First-principles data

r2SCAN0 predicts that BaCa2Br6 (space group P-31m) has an average volume per atom of 36.9 Å³ per atom.